Simulation summary

[r2SCAN shifted to the HSE06 gap] LiCa3RuO6 (space group R-3c): absorption threshold for vertical transitions at α = 1 μm⁻¹ = 2.85 eV, calculated absorption onset energy minus bandgap = 0.00 eV, absorption threshold for vertical transitions at α = 10 μm⁻¹ = 2.97 eV, absorption coefficient at 589 nm from direct transitions = 0.00 per μm, ideal solar cell efficiency for a 0.5 μm thick absorber with direct absorption only = 5.6 %
[r2SCAN+rVV10 shifted to the HSE06 gap] C4H3KN2O2S (space group P2/c): absorption threshold for vertical transitions at α = 1 μm⁻¹ = 4.13 eV, calculated absorption onset energy minus bandgap = 0.00 eV, absorption threshold for vertical transitions at α = 10 μm⁻¹ = 4.20 eV, absorption coefficient at 589 nm from direct transitions = 0.00 per μm, ideal solar cell efficiency for a 0.5 μm thick absorber with direct absorption only = 0.0 %
[r2SCAN+U shifted to the HSE06 gap] Li2CdUCl8 (space group P2/m): absorption threshold for vertical transitions at α = 1 μm⁻¹ = 4.08 eV, calculated absorption onset energy minus bandgap = 0.93 eV, absorption threshold for vertical transitions at α = 10 μm⁻¹ = 5.12 eV, absorption coefficient at 589 nm from direct transitions = 0.00 per μm, ideal solar cell efficiency for a 0.5 μm thick absorber with direct absorption only = 0.5 %
[r2SCAN shifted to the HSE06 gap] Ba2ZnV2O8 (space group P21/c): absorption threshold for vertical transitions at α = 1 μm⁻¹ = 5.19 eV, calculated absorption onset energy minus bandgap = 0.04 eV, absorption threshold for vertical transitions at α = 10 μm⁻¹ = 5.40 eV, absorption coefficient at 589 nm from direct transitions = 0.00 per μm, ideal solar cell efficiency for a 0.5 μm thick absorber with direct absorption only = 0.0 %
[r2SCAN shifted to the HSE06 gap] CaHgO2 (space group R-3m): absorption threshold for vertical transitions at α = 1 μm⁻¹ = 4.44 eV, calculated absorption onset energy minus bandgap = 0.60 eV, absorption threshold for vertical transitions at α = 10 μm⁻¹ = 4.59 eV, absorption coefficient at 589 nm from direct transitions = 0.00 per μm, ideal solar cell efficiency for a 0.5 μm thick absorber with direct absorption only = 0.0 %
[r2SCAN+rVV10 shifted to the HSE06 gap] C28H30N4O14S2 (space group P-1): absorption threshold for vertical transitions at α = 1 μm⁻¹ = 4.27 eV, calculated absorption onset energy minus bandgap = 0.03 eV, absorption threshold for vertical transitions at α = 10 μm⁻¹ = 4.33 eV, absorption coefficient at 589 nm from direct transitions = 0.00 per μm, ideal solar cell efficiency for a 0.5 μm thick absorber with direct absorption only = 0.0 %
[r2SCAN shifted to the HSE06 gap] rhombohedral C3S (space group R3m): absorption threshold for vertical transitions at α = 1 μm⁻¹ = 5.07 eV, calculated absorption onset energy minus bandgap = 0.19 eV, absorption threshold for vertical transitions at α = 10 μm⁻¹ = 6.56 eV, absorption coefficient at 589 nm from direct transitions = 0.00 per μm, ideal solar cell efficiency for a 0.5 μm thick absorber with direct absorption only = 0.0 %
[r2SCAN shifted to the HSE06 gap] Cs2V2O6·H2O (space group Pbcm): absorption threshold for vertical transitions at α = 1 μm⁻¹ = 4.76 eV, calculated absorption onset energy minus bandgap = 0.06 eV, absorption threshold for vertical transitions at α = 10 μm⁻¹ = 5.05 eV, absorption coefficient at 589 nm from direct transitions = 0.00 per μm, ideal solar cell efficiency for a 0.5 μm thick absorber with direct absorption only = 0.0 %
[r2SCAN shifted to the HSE06 gap + spin-orbit coupling] Rb3At2Br (space group Immm): absorption threshold for vertical transitions at α = 1 μm⁻¹ = 3.40 eV, calculated absorption onset energy minus bandgap = 0.09 eV, absorption threshold for vertical transitions at α = 10 μm⁻¹ = 4.77 eV, absorption coefficient at 589 nm from direct transitions = 0.00 per μm, ideal solar cell efficiency for a 0.5 μm thick absorber with direct absorption only = 1.8 %
[r2SCAN shifted to the HSE06 gap] Na3PaU2N6 (space group C2/m): absorption threshold for vertical transitions at α = 1 μm⁻¹ = 3.08 eV, calculated absorption onset energy minus bandgap = 0.08 eV, absorption threshold for vertical transitions at α = 10 μm⁻¹ = 3.47 eV, absorption coefficient at 589 nm from direct transitions = 0.00 per μm, ideal solar cell efficiency for a 0.5 μm thick absorber with direct absorption only = 3.5 %
[r2SCAN+rVV10 shifted to the HSE06 gap] C11H17CdCl2N3 (space group P-1): absorption threshold for vertical transitions at α = 1 μm⁻¹ = 3.90 eV, calculated absorption onset energy minus bandgap = 0.34 eV, absorption threshold for vertical transitions at α = 10 μm⁻¹ = 4.35 eV, absorption coefficient at 589 nm from direct transitions = 0.00 per μm, ideal solar cell efficiency for a 0.5 μm thick absorber with direct absorption only = 0.4 %
[r2SCAN+rVV10 shifted to the HSE06 gap] Cs4Pb3Cl10 (space group I4/mmm): absorption threshold for vertical transitions at α = 1 μm⁻¹ = 2.96 eV, calculated absorption onset energy minus bandgap = 0.00 eV, absorption threshold for vertical transitions at α = 10 μm⁻¹ = 3.72 eV, absorption coefficient at 589 nm from direct transitions = 0.00 per μm, ideal solar cell efficiency for a 0.5 μm thick absorber with direct absorption only = 4.9 %
[r2SCAN+rVV10 shifted to the HSE06 gap] CsK2InBr6 (space group R3): absorption threshold for vertical transitions at α = 1 μm⁻¹ = 4.24 eV, calculated absorption onset energy minus bandgap = 0.15 eV, absorption threshold for vertical transitions at α = 10 μm⁻¹ = 4.41 eV, absorption coefficient at 589 nm from direct transitions = 0.00 per μm, ideal solar cell efficiency for a 0.5 μm thick absorber with direct absorption only = 0.0 %
[r2SCAN+rVV10 shifted to the HSE06 gap] C16H18CuN4O12 (space group P-1): absorption threshold for vertical transitions at α = 1 μm⁻¹ = 4.40 eV, calculated absorption onset energy minus bandgap = 1.08 eV, absorption threshold for vertical transitions at α = 10 μm⁻¹ = 5.24 eV, absorption coefficient at 589 nm from direct transitions = 0.00 per μm, ideal solar cell efficiency for a 0.5 μm thick absorber with direct absorption only = 0.8 %
[r2SCAN+rVV10 shifted to the HSE06 gap] C8H30N4O12P4 (space group P-1): absorption threshold for vertical transitions at α = 1 μm⁻¹ = 7.99 eV, calculated absorption onset energy minus bandgap = 0.36 eV, absorption threshold for vertical transitions at α = 10 μm⁻¹ = 8.60 eV, absorption coefficient at 589 nm from direct transitions = 0.00 per μm, ideal solar cell efficiency for a 0.5 μm thick absorber with direct absorption only = 0.0 %
[r2SCAN shifted to the HSE06 gap] KNpF4 (space group Cmmm): absorption threshold for vertical transitions at α = 1 μm⁻¹ = 4.31 eV, calculated absorption onset energy minus bandgap = 0.79 eV, absorption threshold for vertical transitions at α = 10 μm⁻¹ = 5.23 eV, absorption coefficient at 589 nm from direct transitions = 0.00 per μm, ideal solar cell efficiency for a 0.5 μm thick absorber with direct absorption only = 0.1 %
[r2SCAN+rVV10 shifted to the HSE06 gap] CsLiThSe3 (space group Cmcm): absorption threshold for vertical transitions at α = 1 μm⁻¹ = 3.44 eV, calculated absorption onset energy minus bandgap = 0.26 eV, absorption threshold for vertical transitions at α = 10 μm⁻¹ = 3.68 eV, absorption coefficient at 589 nm from direct transitions = 0.00 per μm, ideal solar cell efficiency for a 0.5 μm thick absorber with direct absorption only = 1.5 %
[r2SCAN shifted to the HSE06 gap] 3R-silver aluminium oxide: absorption threshold for vertical transitions at α = 1 μm⁻¹ = 4.16 eV, calculated absorption onset energy minus bandgap = 1.35 eV, absorption threshold for vertical transitions at α = 10 μm⁻¹ = 4.20 eV, absorption coefficient at 589 nm from direct transitions = 0.00 per μm, ideal solar cell efficiency for a 0.5 μm thick absorber with direct absorption only = 0.0 %
[r2SCAN+rVV10 shifted to the HSE06 gap] Tl2SeOF4 (space group Cmcm): absorption threshold for vertical transitions at α = 1 μm⁻¹ = 4.48 eV, calculated absorption onset energy minus bandgap = 0.02 eV, absorption threshold for vertical transitions at α = 10 μm⁻¹ = 5.09 eV, absorption coefficient at 589 nm from direct transitions = 0.00 per μm, ideal solar cell efficiency for a 0.5 μm thick absorber with direct absorption only = 0.0 %
[r2SCAN shifted to the HSE06 gap] Ca2Bi2O5 (space group P21/c): absorption threshold for vertical transitions at α = 1 μm⁻¹ = 2.96 eV, calculated absorption onset energy minus bandgap = 0.07 eV, absorption threshold for vertical transitions at α = 10 μm⁻¹ = 4.10 eV, absorption coefficient at 589 nm from direct transitions = 0.00 per μm, ideal solar cell efficiency for a 0.5 μm thick absorber with direct absorption only = 5.0 %
[r2SCAN+rVV10 shifted to the HSE06 gap] CsAgGa2Cl8 (space group P-3): absorption threshold for vertical transitions at α = 1 μm⁻¹ = 5.30 eV, calculated absorption onset energy minus bandgap = 0.64 eV, absorption threshold for vertical transitions at α = 10 μm⁻¹ = 5.72 eV, absorption coefficient at 589 nm from direct transitions = 0.00 per μm, ideal solar cell efficiency for a 0.5 μm thick absorber with direct absorption only = 0.0 %
[r2SCAN+U shifted to the HSE06 gap] Rb3Ca2UO6 (space group C2/m): absorption threshold for vertical transitions at α = 1 μm⁻¹ = 4.12 eV, calculated absorption onset energy minus bandgap = 0.17 eV, absorption threshold for vertical transitions at α = 10 μm⁻¹ = 5.73 eV, absorption coefficient at 589 nm from direct transitions = 0.00 per μm, ideal solar cell efficiency for a 0.5 μm thick absorber with direct absorption only = 0.0 %
[r2SCAN shifted to the HSE06 gap] magnesium selenate (space group Pnma): absorption threshold for vertical transitions at α = 1 μm⁻¹ = 6.24 eV, calculated absorption onset energy minus bandgap = 0.61 eV, absorption threshold for vertical transitions at α = 10 μm⁻¹ = 6.67 eV, absorption coefficient at 589 nm from direct transitions = 0.00 per μm, ideal solar cell efficiency for a 0.5 μm thick absorber with direct absorption only = 0.0 %
[r2SCAN shifted to the HSE06 gap + spin-orbit coupling] Sr4BiO(PO4)3 (space group P21/m): absorption threshold for vertical transitions at α = 1 μm⁻¹ = 4.80 eV, calculated absorption onset energy minus bandgap = 0.00 eV, absorption threshold for vertical transitions at α = 10 μm⁻¹ = 4.86 eV, absorption coefficient at 589 nm from direct transitions = 0.00 per μm, ideal solar cell efficiency for a 0.5 μm thick absorber with direct absorption only = 0.0 %
[r2SCAN+rVV10 shifted to the HSE06 gap] CsNa2BiBr6 (space group R3): absorption threshold for vertical transitions at α = 1 μm⁻¹ = 4.47 eV, calculated absorption onset energy minus bandgap = 0.08 eV, absorption threshold for vertical transitions at α = 10 μm⁻¹ = 4.49 eV, absorption coefficient at 589 nm from direct transitions = 0.00 per μm, ideal solar cell efficiency for a 0.5 μm thick absorber with direct absorption only = 0.0 %
[r2SCAN+rVV10 shifted to the HSE06 gap] C10H13NO5 (space group P-1): absorption threshold for vertical transitions at α = 1 μm⁻¹ = 3.49 eV, calculated absorption onset energy minus bandgap = 0.10 eV, absorption threshold for vertical transitions at α = 10 μm⁻¹ = 3.68 eV, absorption coefficient at 589 nm from direct transitions = 0.00 per μm, ideal solar cell efficiency for a 0.5 μm thick absorber with direct absorption only = 1.2 %
[r2SCAN+rVV10 shifted to the HSE06 gap] C9H8N2O2S (space group P21): absorption threshold for vertical transitions at α = 1 μm⁻¹ = 4.59 eV, calculated absorption onset energy minus bandgap = 0.06 eV, absorption threshold for vertical transitions at α = 10 μm⁻¹ = 4.67 eV, absorption coefficient at 589 nm from direct transitions = 0.00 per μm, ideal solar cell efficiency for a 0.5 μm thick absorber with direct absorption only = 0.0 %
[r2SCAN shifted to the HSE06 gap] AgAuF7 (space group Pnma): absorption threshold for vertical transitions at α = 1 μm⁻¹ = 2.76 eV, calculated absorption onset energy minus bandgap = 0.06 eV, absorption threshold for vertical transitions at α = 10 μm⁻¹ = 2.76 eV, absorption coefficient at 589 nm from direct transitions = 0.00 per μm, ideal solar cell efficiency for a 0.5 μm thick absorber with direct absorption only = 7.4 %
[r2SCAN+rVV10 shifted to the HSE06 gap] C16H15BrN2S2 (space group P-1): absorption threshold for vertical transitions at α = 1 μm⁻¹ = 3.63 eV, calculated absorption onset energy minus bandgap = 0.04 eV, absorption threshold for vertical transitions at α = 10 μm⁻¹ = 3.66 eV, absorption coefficient at 589 nm from direct transitions = 0.00 per μm, ideal solar cell efficiency for a 0.5 μm thick absorber with direct absorption only = 0.8 %
[r2SCAN+rVV10 shifted to the HSE06 gap] C8H4F3N (space group P21/c): absorption threshold for vertical transitions at α = 1 μm⁻¹ = 4.78 eV, calculated absorption onset energy minus bandgap = 0.01 eV, absorption threshold for vertical transitions at α = 10 μm⁻¹ = 4.86 eV, absorption coefficient at 589 nm from direct transitions = 0.00 per μm, ideal solar cell efficiency for a 0.5 μm thick absorber with direct absorption only = 0.0 %
[r2SCAN+rVV10 shifted to the HSE06 gap] C9H10O4 (space group P1): absorption threshold for vertical transitions at α = 1 μm⁻¹ = 4.40 eV, calculated absorption onset energy minus bandgap = 0.38 eV, absorption threshold for vertical transitions at α = 10 μm⁻¹ = 4.40 eV, absorption coefficient at 589 nm from direct transitions = 0.00 per μm, ideal solar cell efficiency for a 0.5 μm thick absorber with direct absorption only = 0.0 %
[r2SCAN+U shifted to the HSE06 gap] LiMn3Ti2O10 (space group P1): absorption threshold for vertical transitions at α = 1 μm⁻¹ = 3.49 eV, calculated absorption onset energy minus bandgap = 0.08 eV, absorption threshold for vertical transitions at α = 10 μm⁻¹ = 3.52 eV, absorption coefficient at 589 nm from direct transitions = 0.00 per μm, ideal solar cell efficiency for a 0.5 μm thick absorber with direct absorption only = 1.3 %